formula	space group	case	functional	result
MnIn₁₅Te₇Se₁₆Br	Cm	-	r2SCAN+rVV10	formation energy -0.6 eV atom⁻¹
Cu27Pb2Sn24Sb4	C2/m	(010) surface, slab: large	r2SCAN meta-GGA	r2SCAN-calculated hydrogen adsorption energy ΔE_H -0.32 eV
Tl3(SeO4)2	R-3m	-	r2SCAN+rVV10	formation energy -0.9 eV atom⁻¹
gadolinium hafnium niobium oxide (GdHf₆NbO₁₆)	P1	-	r2SCAN meta-GGA	formation energy -3.7 eV atom⁻¹